{"formula": "cubic Sr2TiGeO6", "sg": "Fm-3m", "case": "temperature: 600, bands: hse06, doping: 21", "xc": "Boltzmann transport with scattering in proportion to the density of states (r²SCAN's bands fitted to HSE06's, with spin-orbit coupling)", "S (n-type, 10²¹ cm⁻³, 600 K, 1/τ ∝ DOS) [μV K⁻¹]": -178, "Seebeck coefficient α with DOS-proportional scattering at a p-type doping level of 10²¹ cm⁻³ and 600 K [μV K⁻¹]": 177}
{"formula": "cubic Tl3TaSe4 (thallium tantalum selenide)", "sg": "I-43m", "case": "temperature: 600, doping: 21", "xc": "scattering in proportion to the density of states in r²SCAN with spin-orbit coupling", "S (n-type, 10²¹ cm⁻³, 600 K, 1/τ ∝ DOS) [μV K⁻¹]": -65, "Seebeck coefficient α with DOS-proportional scattering at a p-type doping level of 10²¹ cm⁻³ and 600 K [μV K⁻¹]": 108}
{"formula": "double perovskite Sr2AlNbO6", "case": "temperature: 600, bands: hse06, doping: 21", "xc": "Boltzmann transport with scattering in proportion to the density of states (r²SCAN's bands fitted to HSE06's, with spin-orbit coupling)", "S (n-type, 10²¹ cm⁻³, 600 K, 1/τ ∝ DOS) [μV K⁻¹]": -98, "Seebeck coefficient α with DOS-proportional scattering at a p-type doping level of 10²¹ cm⁻³ and 600 K [μV K⁻¹]": 181}
{"formula": "cubic RbTaCl6 (rubidium tantalum chloride)", "sg": "F-43m", "case": "temperature: 600, doping: 21", "xc": "scattering in proportion to the density of states in r²SCAN", "S (n-type, 10²¹ cm⁻³, 600 K, 1/τ ∝ DOS) [μV K⁻¹]": -171, "Seebeck coefficient α with DOS-proportional scattering at a p-type doping level of 10²¹ cm⁻³ and 600 K [μV K⁻¹]": 190}